{"formula": "orthorhombic Ca3SO6", "sg": "No. 63", "case": "pressure: 2 GPa", "xc": "rSCAN", "computed smallest direct gap [eV]": 2.303}
{"formula": "δ-tungsten monocarbide", "case": "in the WN lattice", "xc": "PET-OMat-S (machine-learned potential)", "remark": "without LO-TO splitting", "highest zone-center phonon [cm⁻¹]": 611}
{"formula": "hexagonal NbBiTe4", "sg": "No. 187", "xc": "PBE+D3(BJ)", "density [g/cm³]": 8.075, "mean distance to the nearest neighbour [Å]": 2.964, "lattice constant a [Å]": 3.671, "lattice constant c [Å]": 14.31, "mean distance from the Te site to its 3 nearest neighbours [Å]": 2.964}
{"formula": "cubic Al2BiLaO6", "sg": "No. 225", "xc": "SevenNet-l3i5 (machine-learned potential)", "volume [Å³ per atom]": 11.0}